We ran MACE-MPA-0 (machine-learned potential) on trigonal Er₂LaNC₂ (P3̄m1, trigonal) and found that its elastic tensor component C44 is 34.91 GPa, its Voigt-Reuss-Hill Poisson ratio ν_VRH is 0.309, its vL (polycrystal) is 4.375 km s⁻¹, its polycrystalline shear wave velocity is 2.299 km s⁻¹ and its Debye temperature from elastic wave velocities is 299.2 K. When tetragonal Ni₂TaSi₂ (I4/mmm, tetragonal) is calculated with PET-OMAD-S (machine-learned potential), the elastic tensor component C44 is 86.27 GPa, the Voigt-Reuss-Hill Poisson ratio ν_VRH is 0.353, the vL (polycrystal) is 5.592 km s⁻¹, the polycrystalline shear wave velocity is 2.665 km s⁻¹ and the Debye temperature from elastic wave velocities is 383.6 K. When trigonal WGaBiO₆ (P312, trigonal) is calculated with PET-OMat-S (machine-learned potential), the elastic tensor component C44 is 63.29 GPa, the Voigt-Reuss-Hill Poisson ratio ν_VRH is 0.308, the vL (polycrystal) is 5.250 km s⁻¹, the polycrystalline shear wave velocity is 2.766 km s⁻¹ and the Debye temperature from elastic wave velocities is 389.1 K. We ran PET-OMat-S (machine-learned potential) on tetragonal GaHg₂AgTe₄ (I4̄2m, tetragonal) and found that its elastic tensor component C44 is 20.87 GPa, its Voigt-Reuss-Hill Poisson ratio ν_VRH is 0.318, its vL (polycrystal) is 2.888 km s⁻¹, its polycrystalline shear wave velocity is 1.492 km s⁻¹ and its Debye temperature from elastic wave velocities is 153.2 K. When rhombohedral SnLa₂PbO₆ (R3, rhombohedral) is calculated with MACE-MPA-0 (machine-learned potential), the elastic tensor component C44 is 37.04 GPa, the Voigt-Reuss-Hill Poisson ratio ν_VRH is 0.354, the vL (polycrystal) is 4.554 km s⁻¹, the polycrystalline shear wave velocity is 2.168 km s⁻¹ and the Debye temperature from elastic wave velocities is 284.0 K. We ran SevenNet-l3i5 (machine-learned potential) on tetragonal MgRb₂GeO₄ (I4̄, tetragonal) and found that its elastic tensor component C44 is 26.29 GPa, its maximum zone-centre vibrational frequency of the computational cell is 756.9 cm-1, its Voigt-Reuss-Hill Poisson ratio ν_VRH is 0.315, its vL (polycrystal) is 4.623 km s⁻¹, its polycrystalline shear wave velocity is 2.404 km s⁻¹ and its Debye temperature from elastic wave velocities is 309.2 K. When BaMgSbH (P3m1) is calculated with PET-OMat-S (machine-learned potential), the elastic tensor component C44 is 27.50 GPa, the Voigt-Reuss-Hill Poisson ratio ν_VRH is 0.203, the vL (polycrystal) is 3.762 km s⁻¹, the polycrystalline shear wave velocity is 2.296 km s⁻¹ and the Debye temperature from elastic wave velocities is 254.7 K. We ran LDA on hexagonal WHfS₂Te₂ (P6̄m2, hexagonal) and found that its elastic tensor component C44 is 12.97 GPa and its Voigt-Reuss-Hill Poisson ratio ν_VRH is 0.269. When tetragonal GaNi₂Ti₃ (P4/mmm, tetragonal) is calculated with MACE-MPA-0 (machine-learned potential), the elastic tensor component C44 is 56.59 GPa, the Voigt-Reuss-Hill Poisson ratio ν_VRH is 0.368, the vL (polycrystal) is 5.275 km s⁻¹, the polycrystalline shear wave velocity is 2.408 km s⁻¹ and the Debye temperature from elastic wave velocities is 332.2 K. We ran MACE-MPA-0 (machine-learned potential) on trigonal Al₂Ti₆O (P3̄m1, trigonal) (remark: doubtful: the cell is unstable against strain in DFT) and found that its elastic tensor component C44 is 81.48 GPa, its Voigt-Reuss-Hill Poisson ratio ν_VRH is 0.298, its vL (polycrystal) is 7.588 km s⁻¹, its polycrystalline shear wave velocity is 4.068 km s⁻¹ and its Debye temperature from elastic wave velocities is 547.6 K. We ran PET-OMat-S (machine-learned potential) on rhombohedral Al₃MoSc₂ (R3̄m, rhombohedral) and found that its elastic tensor component C44 is 64.51 GPa, its Voigt-Reuss-Hill Poisson ratio ν_VRH is 0.253, its vL (polycrystal) is 6.684 km s⁻¹, its polycrystalline shear wave velocity is 3.844 km s⁻¹ and its Debye temperature from elastic wave velocities is 482.9 K. We ran GFN1-xTB (tight binding) on rhombohedral InB₅P₆ (R3, rhombohedral) and found that its elastic tensor component C44 is 67.35 GPa, its Voigt-Reuss-Hill Poisson ratio ν_VRH is 0.240, its theoretical Vickers hardness (Hv, empirical model) is 11.98 GPa, its vL (polycrystal) is 8.153 km s⁻¹, its polycrystalline shear wave velocity is 4.769 km s⁻¹ and its Debye temperature from elastic wave velocities is 652.2 K. We ran MACE-MPA-0 (machine-learned potential) on tetragonal ZrCdCs₂O₄ (I4̄, tetragonal) and found that its elastic tensor component C44 is 6.52 GPa, its Voigt-Reuss-Hill Poisson ratio ν_VRH is 0.376, its vL (polycrystal) is 2.973 km s⁻¹, its polycrystalline shear wave velocity is 1.327 km s⁻¹ and its Debye temperature from elastic wave velocities is 155.9 K. When Sc2Co3Ga (R-3m) is calculated with PET-OMat-S (machine-learned potential), the elastic tensor component C44 is 43.85 GPa, the Voigt-Reuss-Hill Poisson ratio ν_VRH is 0.336, the vL (polycrystal) is 5.411 km s⁻¹, the polycrystalline shear wave velocity is 2.690 km s⁻¹ and the Debye temperature from elastic wave velocities is 370.7 K. We ran SG4 on trigonal In₆P₃AsSb₂ (P3m1, trigonal) and found that its elastic tensor component C44 is 21.03 GPa, its Voigt-Reuss-Hill Poisson ratio ν_VRH is 0.312, its theoretical Vickers hardness (Hv, empirical model) is 3.554 GPa, its vL (polycrystal) is 4.027 km s⁻¹, its polycrystalline shear wave velocity is 2.105 km s⁻¹ and its Debye temperature from elastic wave velocities is 229.1 K. We ran PET-OMat-S (machine-learned potential) on AgInGeTe4 (I-4) and found that its elastic tensor component C44 is 15.70 GPa, its maximum zone-centre vibrational frequency of the computational cell is 216.4 cm-1, its Voigt-Reuss-Hill Poisson ratio ν_VRH is 0.287, its vL (polycrystal) is 2.549 km s⁻¹, its polycrystalline shear wave velocity is 1.392 km s⁻¹ and its Debye temperature from elastic wave velocities is 140.4 K. We ran LDA+SOC on trigonal Th₂P₂Se (P3̄m1, trigonal) and found that its elastic tensor component C44 is 52.13 GPa, its Voigt-Reuss-Hill Poisson ratio ν_VRH is 0.364, its vL (polycrystal) is 3.999 km s⁻¹, its polycrystalline shear wave velocity is 1.850 km s⁻¹ and its Debye temperature from elastic wave velocities is 213.5 K. When tetragonal NiPd₄ (I4/mmm, tetragonal) is calculated with MEAM (force field), the elastic tensor component C44 is 76.79 GPa, the Voigt-Reuss-Hill Poisson ratio ν_VRH is 0.368, the vL (polycrystal) is 4.826 km s⁻¹, the polycrystalline shear wave velocity is 2.205 km s⁻¹ and the Debye temperature from elastic wave velocities is 306.5 K. We ran MACE-MPA-0 (machine-learned potential) on Ti6Sn2O (P-3m1) and found that its elastic tensor component C44 is 56.88 GPa, its Voigt-Reuss-Hill Poisson ratio ν_VRH is 0.329, its vL (polycrystal) is 5.794 km s⁻¹, its polycrystalline shear wave velocity is 2.924 km s⁻¹ and its Debye temperature from elastic wave velocities is 385.8 K. When tetragonal Cu₂AlTi (P4/nmm, tetragonal) is calculated with MACE-MPA-0 (machine-learned potential), the elastic tensor component C44 is 94.53 GPa, the Voigt-Reuss-Hill Poisson ratio ν_VRH is 0.334, the vL (polycrystal) is 5.724 km s⁻¹, the polycrystalline shear wave velocity is 2.860 km s⁻¹ and the Debye temperature from elastic wave velocities is 397.3 K. When tetragonal Zn₂Ru₄TiGe (P4/mmm, tetragonal) is calculated with PET-OMat-S (machine-learned potential), the elastic tensor component C44 is 99.61 GPa, the Voigt-Reuss-Hill Poisson ratio ν_VRH is 0.314, the vL (polycrystal) is 5.617 km s⁻¹, the polycrystalline shear wave velocity is 2.927 km s⁻¹ and the Debye temperature from elastic wave velocities is 405.1 K. When tetragonal Zn₂PtTa (P4mm, tetragonal) is calculated with PET-OMat-S (machine-learned potential), the elastic tensor component C44 is 91.51 GPa, the Voigt-Reuss-Hill Poisson ratio ν_VRH is 0.298, the vL (polycrystal) is 4.086 km s⁻¹, the polycrystalline shear wave velocity is 2.193 km s⁻¹ and the Debye temperature from elastic wave velocities is 292.8 K. We ran PET-OMAD-S+D3(BJ) (machine-learned potential) on tetragonal CaBa₃S₄ (P4/mmm, tetragonal) and found that its elastic tensor component C44 is 16.83 GPa, its Voigt-Reuss-Hill Poisson ratio ν_VRH is 0.274, its vL (polycrystal) is 4.578 km s⁻¹, its polycrystalline shear wave velocity is 2.555 km s⁻¹ and its Debye temperature from elastic wave velocities is 276.4 K. We ran PET-OMat-S (machine-learned potential) on tetragonal ZnCuLa₂N (P4/mmm, tetragonal) and found that its elastic tensor component C44 is 38.11 GPa, its maximum zone-centre vibrational frequency of the computational cell is 586.4 cm-1, its Voigt-Reuss-Hill Poisson ratio ν_VRH is 0.291, its vL (polycrystal) is 4.315 km s⁻¹, its polycrystalline shear wave velocity is 2.345 km s⁻¹ and its Debye temperature from elastic wave velocities is 282.6 K. When tetragonal BiAgF₄ (P4/mmm, tetragonal) is calculated with SevenNet-l3i5 (machine-learned potential), the elastic tensor component C44 is 9.04 GPa, the Voigt-Reuss-Hill Poisson ratio ν_VRH is 0.373, the vL (polycrystal) is 3.663 km s⁻¹, the polycrystalline shear wave velocity is 1.649 km s⁻¹ and the Debye temperature from elastic wave velocities is 219.9 K. When rhombohedral Ge₄SSeTe₂ (R3m, rhombohedral) is calculated with PET-OMat-S (machine-learned potential), the elastic tensor component C44 is 24.18 GPa, the Voigt-Reuss-Hill Poisson ratio ν_VRH is 0.256, the vL (polycrystal) is 3.302 km s⁻¹, the polycrystalline shear wave velocity is 1.892 km s⁻¹ and the Debye temperature from elastic wave velocities is 212.9 K. When trigonal TaHfSi₂C₄ (P3m1, trigonal) is calculated with MACE-MPA-0 (machine-learned potential), the elastic tensor component C44 is 17.01 GPa, the Voigt-Reuss-Hill Poisson ratio ν_VRH is 0.380, the vL (polycrystal) is 5.548 km s⁻¹, the polycrystalline shear wave velocity is 2.443 km s⁻¹ and the Debye temperature from elastic wave velocities is 351.1 K. We ran PET-OMAD-S (machine-learned potential) on trigonal Ag₂CaBaP₂ (P3̄m1, trigonal) and found that its elastic tensor component C44 is 33.43 GPa, its Voigt-Reuss-Hill Poisson ratio ν_VRH is 0.259, its vL (polycrystal) is 4.384 km s⁻¹, its polycrystalline shear wave velocity is 2.502 km s⁻¹ and its Debye temperature from elastic wave velocities is 293.4 K. We ran vdW-DF3-opt2 on LaAuCdSb2 (P3m1) and found that its elastic tensor component C44 is 14.21 GPa, its Voigt-Reuss-Hill Poisson ratio ν_VRH is 0.322, its vL (polycrystal) is 3.235 km s⁻¹, its polycrystalline shear wave velocity is 1.659 km s⁻¹ and its Debye temperature from elastic wave velocities is 178.8 K. When trigonal Co₆N (P3̄1m, trigonal) is calculated with MACE-MPA-0 (machine-learned potential), the elastic tensor component C44 is 80.69 GPa, the Voigt-Reuss-Hill Poisson ratio ν_VRH is 0.290, the vL (polycrystal) is 5.882 km s⁻¹, the polycrystalline shear wave velocity is 3.197 km s⁻¹ and the Debye temperature from elastic wave velocities is 491.4 K. We ran Stillinger-Weber (force field) on CdHg4SeTe4 (R3m) and found that its elastic tensor component C44 is 14.56 GPa, its Voigt-Reuss-Hill Poisson ratio ν_VRH is 0.336, its vL (polycrystal) is 2.925 km s⁻¹, its polycrystalline shear wave velocity is 1.454 km s⁻¹ and its Debye temperature from elastic wave velocities is 152.1 K. When trigonal AlSrNaF₆ (P312, trigonal) is calculated with PBEsol, the elastic tensor component C44 is 38.48 GPa, the Voigt-Reuss-Hill Poisson ratio ν_VRH is 0.299, the vL (polycrystal) is 5.424 km s⁻¹, the polycrystalline shear wave velocity is 2.904 km s⁻¹ and the Debye temperature from elastic wave velocities is 401.2 K.